First-principles data

formula & space group & system & theory & remark & result \\
\hline
anatase titanium dioxide & - & Bi$_{Ti}$ center, charge 0, spin 1/2, about D2d symmetry, nucleus: Ti with 6 O at 1.93 to 1.97 Å, 3.17 Å from the atom with the most spin, mean of 4 alike & DD-PBE0 on HSE06 geometries & this charge is never the stable one & ⁴⁷Ti isotropic hyperfine coupling constant 2.21 MHz; dipolar hyperfine constant T for ⁴⁷Ti (A∥ = a$_{iso}$ + 2T) 0.36 MHz; nuclear quadrupole coupling constant C$_Q$ of ⁴⁷Ti 15.3 MHz; net spin within the atom's Voronoi cell 0.015 electrons \\
antiferrodistortive strontium titanate & - & Re$_{Ti}$ center, charge +2, spin 1/2, about C1 symmetry, nucleus: Ti with 6 O at 1.89 to 2.01 Å, 3.95 Å from the atom with the most spin & DD-PBE0 on HSE06 geometries & hardly checked against measurements for such a metal; some of the distortion may be the host's own & ⁴⁷Ti isotropic hyperfine coupling constant 1.30 MHz; dipolar hyperfine constant T for ⁴⁷Ti (A∥ = a$_{iso}$ + 2T) 0.26 MHz \\
polar orthorhombic hafnium oxide & No. 29 & Ti$_{Hf}$–Y$_{Hf}$, charge 0, spin 1/2, about C1 symmetry, nucleus: Ti with 7 O at 1.88 to 2.29 Å, part of the defect, 2.15 Å from the atom with the most spin & r2SCAN on HSE06 geometries & transition-metal guests' couplings missed their lab check; a lower, rearranged state exists; much of the isotropic part may be the PAW potential's error; the electron may be partly the host's own; the orbital term is left out, and may be large; in a test radical the isotropic part was over 25% off the all-electron value & ⁴⁷Ti isotropic hyperfine coupling constant 5.54 MHz \\